Q: What does transition-state theory on optB88-vdW//r²SCAN+rVV10 give for MoF6 adsorbed on a full inhibitor layer of butylphosphonic acid (bound by BuPO3H2 → PC4H10O3* + ½ H2; 5.9 per nm²), less one molecule per cell, on clean Mo(110) surface (1.54 nm² periodic slab, gas held at 10 Pa) (remark: not checked against measurements; each molecule is taken to wait as the bound ion; the adsorbed precursor is ionized, so this holds only at about one per cell; the reference layer relaxed to a lower form; with estimated vibrations)?
A: The log10 of the equilibrium fractional coverage by the intact molecule at 400 °C, ignoring reactions is 0.0.

Q: What does transition-state theory on HSE06-D3(BJ)//r²SCAN+rVV10 give for the reaction MoF6 → MoF5(Cl)* + F* (in which the surface's Si-Cl bond parts, with what it took from the surface in brackets) on β-Si3N4(0001) terminated with 6.0 Cl/nm² and 6.0 NH/nm² (1.50 nm² periodic slab, gas held at 10 Pa) (remark: r2SCAN+rVV10 missed its lab check on sticking probabilities)?
A: The Arrhenius parameter Ea for the rate constant from the adsorbed state at 250 °C is 1.87 eV, the log10(k/s⁻¹) from the adsorbed state at 250 °C is -7.1 and the log10 of the reaction probability at 250 °C is -20.7.

Q: What does RPBE//r²SCAN+rVV10 give for H2 adsorbed on a full inhibitor layer of butanoic acid (bound by nPrCOOH → C4H7O2* + ½ H2; 6.1 per nm²) on bare Cu(111) (1.48 nm² cell) (remark: r2SCAN+rVV10 missed its lab check on layers' densities and losses)?
A: The molecular adsorption energy (negative if bound) is 0.46 eV.

Task: estimate the rev-vdW-DF2//r²SCAN+rVV10 result for the reaction HfCl4 → HfCl3* + Cl* at a full inhibitor layer of benzotriazole (bound by benzotriazole + OH* → C6H4N3* + H2O; 4.2 per nm²), less one molecule per cell, on amorphous HfO2 with 6.7 OH/nm² (1.19 nm² of surface per supercell) (remark: not checked against measurements; from a constrained structure, not a true saddle; one patch of a glass that a learned potential made; the top may be a constrained point on the way into the layer).
Answer: apparent barrier (transition state vs. separated reactants) -0.16 eV and increase in TS energy caused by the inhibitor, relative to the uninhibited surface, each at its best site 1.61 eV

Q: What does transition-state theory on rev-vdW-DF2//r²SCAN+rVV10 give for the reaction Ru(EtCp)2 → RuC14H17* + H* (Ru(EtCp)2 = bis(ethylcyclopentadienyl)ruthenium) at a full inhibitor layer of aniline (bound by aniline → C6H6N* + H*; 1.4 per nm²) on dried a-SiO2 with strained, exposed Si sites and 1.4 free OH/nm² (1.45 nm² periodic slab, gas held at 10 Pa) (remark: not checked against measurements; one patch of a glass that a learned potential made; the product can fall back, so it assumes a further step that takes 1 s; the slab has a lower form; with estimated vibrations)?
A: The log₁₀ of the net reaction rate per surface site (s⁻¹) at 150 °C, side reactions ignored is -22.6, the log₁₀ of the net reaction rate per surface site (s⁻¹) at 250 °C, side reactions ignored is -21.4 and the log₁₀ of the net reaction rate per surface site (s⁻¹) at 350 °C, side reactions ignored is -20.6.

Task: estimate the transition-state theory on optB88-vdW//r²SCAN+rVV10 result for the reaction Hf(NMe2)4 → Hf(NMe2)3* + NMe2* (Hf(NMe2)4 = tetrakis(dimethylamido)hafnium) at a full inhibitor layer of aniline (bound by aniline → C6H6N* + ½ H2; 3.5 per nm²), less one molecule per cell, on tungsten (110) surface with an ordered (2×1) oxygen adlayer in three-fold hollows at half-monolayer coverage (1.70 nm² periodic slab, gas held at 10 Pa) (remark: not checked against measurements; from a constrained structure, not a true saddle; the product can fall back, so it assumes a further step that takes 1 s; with estimated vibrations).
Answer: log₁₀ of the net reaction rate per surface site (s⁻¹) at 150 °C, side reactions ignored -16.2, log₁₀ of the net reaction rate per surface site (s⁻¹) at 250 °C, side reactions ignored -16.9 and log₁₀ of the net reaction rate per surface site (s⁻¹) at 350 °C, side reactions ignored -17.4

Task: estimate the optB88-vdW//r²SCAN+rVV10 result for the reaction Ru(EtCp)2 → C14H17Ru* + H* (by C-H scission, on the surface's metal atoms; Ru(EtCp)2 = bis(ethylcyclopentadienyl)ruthenium) at a full inhibitor layer of butanoic acid (bound by nPrCOOH → C4H7O2* + ½ H2; 5.6 per nm²) on clean TiN(100) surface (1.78 nm² of surface per supercell) (remark: not checked against measurements; from a constrained structure, not a true saddle).
Answer: apparent barrier (transition state vs. separated reactants) 3.99 eV, barrier height measured from the adsorbed state 4.78 eV and increase in TS energy caused by the inhibitor, relative to the uninhibited surface, each at its best site 3.78 eV

Task: estimate the transition-state theory on rev-vdW-DF2//r²SCAN+rVV10 result for the reaction Mo(CO)6 → Mo(CO)5* + CO at a full inhibitor layer of octylphosphonic acid (bound by OctPO3H2 → OctPO3H2*; 4.5 per nm²), less one molecule per cell, on amorphous Al2O3 with 7.2 OH/nm² (1.11 nm² periodic slab, gas held at 10 Pa) (remark: not checked against measurements; a higher saddle may lie on the way; an unconfirmed saddle; one patch of a glass that a learned potential made; the reference layer relaxed to a lower form; the slab has a lower form; with estimated vibrations).
Answer: log10(k/s⁻¹) from the adsorbed state at 250 °C -12.7